Crystal; System; Theory; Remark; Bond length Cu-H [Å]; Shortest bond length Cu-Cu [Å]; Longest bond length Cu-Cu [Å]
pristine Cu(111); "surface Cu atom (bonded to H and 9 Cu; level with the adsorbate-free surface's top heavy atom; one of 4 alike) beside the adsorbed product of the step H2 → H* + H* (H2 dissociates at a bond to H), coverage 1.14 per nm²"; r2SCAN+rVV10; the product may have lower forms; 1.73; 2.51; 2.55